According to HSE06, Sc on Zr's site next to interstitial H in monoclinic ZrO2 in P21/c (charge +1, spin 1/2, about C1 symmetry) (remark: a lower, rearranged state exists) has a sum of H atomic spin populations of 0.00 electrons, a sum of O atomic spin populations of 1.04 electrons, a sum of Sc atomic spin populations of -0.01 electrons and a sum of Zr atomic spin populations of -0.03 electrons.